First-principles data

non-spin-polarized r2SCAN+rVV10//rev-vdW-DF2 in VASP gives the surface reaction SiF4(a) → SiF3(a) + F(a) over NiSi(010) (remark: the same calculation in rev-vdW-DF2 missed its lab check; these minima needn't be the lowest) an activation barrier of the forward step, referenced to the local minimum just before the saddle point of 0.689 eV and a transition-state energy relative to the local minimum just after it on the reaction path of 1.639 eV.

non-spin-polarized r2SCAN+rVV10//rev-vdW-DF2 in VASP gives the reaction AlH2* → AlH* + H* on η2-CuAl(001) (remark: the same calculation in rev-vdW-DF2 missed its lab check; these minima needn't be the lowest) an activation barrier of the forward step, referenced to the local minimum just before the saddle point of 0.362 eV and a transition-state energy relative to the local minimum just after it on the reaction path of 0.098 eV.

non-spin-polarized r2SCAN+rVV10//rev-vdW-DF2 in VASP gives the reaction AlH(EtCp)* → Al(EtCp)* + H* on NiAl(100) (remark: the same calculation in rev-vdW-DF2 missed its lab check; these minima needn't be the lowest) an activation barrier of the forward step, referenced to the local minimum just before the saddle point of 0.693 eV and a transition-state energy relative to the local minimum just after it on the reaction path of 0.454 eV.

non-spin-polarized r2SCAN+rVV10//rev-vdW-DF2 in VASP gives the reaction Al(CH3)* → Al* + CH3* on D023-ZrAl3(110) (remark: the same calculation in rev-vdW-DF2 missed its lab check; these minima needn't be the lowest) an activation barrier of the forward step, referenced to the local minimum just before the saddle point of 0.891 eV and a transition-state energy relative to the local minimum just after it on the reaction path of 0.328 eV.